First-principles data

Q: What does HISS give for CCdY3 in Pm-3m?
A: The computed band gap is 0.00 eV.

Q: What does MS1 give for NbScSi4Zr4 in P4/m?
A: The computed band gap is 0.00 eV.

Task: estimate the WC result for Ag4Al in Immm.
Answer: computed band gap 0.00 eV

Q: What does HISS+SOC give for Ni2SnSb in P-6m2?
A: The computed band gap is 0.00 eV.

Task: estimate the r2SCAN result for Pd8Te in I4/mmm (-1% uniaxial strain along [001]).
Answer: computed band gap 0.00 eV

As measured, YScO3 (phase not stated) has a band gap of 5.8 eV (film, co-sputtered on Ge).
Task: estimate the CAM-B3LYP result for YScO3 in R3c.
Answer: computed band gap 9.50 eV

Task: estimate the N12 result for BaIrTe in P-6m2.
Answer: computed band gap 0.00 eV

Q: What does HSE06 give for AuBGeO4 in I-4 (on the lattice of AgBGeO4)?
A: The computed band gap is 2.07 eV.

Task: estimate the HSE06 result for ordered Hf0.25Zr0.25Ti0.5NiGe in Pm (+1.12% [010]/[001] shear strain).
Answer: computed band gap 0.76 eV

Q: What does LDA (VWN) give for Y3Ga in P4/mmm?
A: The computed band gap is 0.00 eV.

Task: estimate the SCAN0 result for CsF6TlZr in P312.
Answer: computed band gap 7.26 eV

Q: What does rVV10 give for Hf2TiTe6 in P-3m1 (-2% biaxial strain in the (0001) plane)?
A: The computed band gap is 0.00 eV.

Task: estimate the PBEsol result for Cd4Mg2S3Se3 in Cm.
Answer: computed band gap 0.41 eV

Q: What does HSE12s+SOC give for ordered Sn0.375Si0.625 in R3m (with the lattice vectors of Ge3Si5)?
A: The computed band gap is 0.00 eV.

Q: What does HSE12 give for AsCdGaS in R3m (+1% biaxial strain parallel to (0001))?
A: The computed band gap is 1.63 eV.

When B2Y (P6/mmm) is measured, the band gap is 0 eV (metallic, no gap).
Task: estimate the r2SCAN+rVV10 result for AlB2-type B2Y.
Answer: computed band gap 0.00 eV